Simulation summary

compound, space group, method, remark, "E_mix (ref. Tl2AgTiF6 and Cs2AgTiF6, both Fm-3m) [meV/atom]"
CsTlAgTiF6, F-43m, RPBE, doubtful: it includes the strain energy of another functional's geometry, 5.453